Simulation summary

cubic Ge6 Os7 Sc4 (Im-3m, #229)
functional: DFT (r2SCAN)
energy of formation: -0.48 eV/atom